Simulation summary

* iron palladium (No. 166), (10-10) surface, 4.7 Å film: DFT-PBE net magnetization 1.7 Bohr magnetons per atom